{"compound": "ordered Hf0.5Zr0.5C", "space_group": "R-3m", "system": "B_C defect, on 1 of 14 sublattice sites", "method": "DFT (PBEsol)", "lattice constant a [Å]": 3.288, "lattice constant c [Å]": 16.10, "mean distance from the doped site to its 6 nearest neighbours [Å]": 2.367, "change in volume per atom [%]": 0.712}
{"compound": "InAlS3", "space_group": "R3c", "method": "HSE06@PBE", "computed band gap [eV]": 2.64}
{"compound": "NaTiNBr", "space_group": "R3m", "method": "MACE-MPA-0 (machine-learned potential)", "bulk modulus [GPa]": 60}
{"compound": "lead zirconate titanate 50/50 (Pb2ZrTiO6)", "space_group": "Imm2", "method": "SevenNet-0 (machine-learned potential)", "volume [Å³ per atom]": 14.0}
{"compound": "ordered CrI2.5Br0.5", "system": "nanosheet", "method": "r2SCAN meta-GGA", "computed band gap [eV]": 1.68}
{"compound": "zirconium disilicide (ZrSi2)", "space_group": "C2/c", "system": "Nb_Zr defect, on 1 of 10 sublattice sites", "method": "PW91", "density of states within about 0.4 eV of the Fermi level [states/eV per atom]": 0.293}
{"compound": "LaNiSi", "space_group": "I41md", "system": "(100) surface, 8.4 Å film", "method": "r2SCAN meta-GGA", "work function [eV]": 3.16}
{"compound": "CoNiAl2", "space_group": "P21", "method": "EAM (force field)", "volume [Å³ per atom]": 11.7}
{"compound": "HfZrTi2O8", "space_group": "Pm", "method": "DFT (PBEsol)", "bulk modulus [GPa]": 44}
{"compound": "PtPd2NiSi2Ge2", "space_group": "Pm", "method": "LAK", "remark": "doubtful: it includes the strain energy of another functional's geometry", "formation energy [eV per atom]": -0.30}
{"compound": "NbSb3O10", "space_group": "Cm", "method": "DFT (PBE)", "remark": "doubtful: it includes the strain energy of another functional's geometry", "energy of mixing from Sb2O5 and Nb2O5 in the Cmcm structure [meV/atom]": 8.049}
{"compound": "perovskite magnesium metagermanate", "space_group": "Pnma", "method": "WC", "remark": "doubtful: it includes the strain energy of another functional's geometry", "formation energy [eV per atom]": -2.14, "lab value": "MgGeO3 (phase not stated): formation enthalpy -1208.3 kJ/mol (298 K)"}
{"compound": "GaAlAs2", "space_group": "P3m1", "system": "(11-20) surface, 4.0 Å film", "method": "DFT (PBEsol)", "electron affinity [eV]": 3.78}
{"compound": "1T-titanium(IV) selenide", "space_group": "P-3m1", "system": "nanosheet, 1-layer slab", "method": "PBE+D3(BJ)", "mean distance to the nearest neighbour [Å]": 2.549, "height between the outermost atoms [Å]": 3.141, "lattice constant a [Å]": 3.478}
{"compound": "ordered ThSi0.5Ge0.5(010) surface", "space_group": "Pmc21", "system": "5.9 Å thin film", "method": "r2SCAN meta-GGA", "work function [eV]": 3.14}
{"compound": "magnesium germanium nitride (MgGeN2)", "space_group": "R3m", "system": "(11-20) slab, 8.0 Å thin film", "method": "HSE06@PBE", "ionization potential [eV]": 5.83}